DFT results

Within r2SCAN+D4, Rb2Ra2S2O in Cm is found to have an energy of mixing from Rb2Ra2O3 and Rb2Ra2S3 in the C2/m structure of 29.16 meV/atom.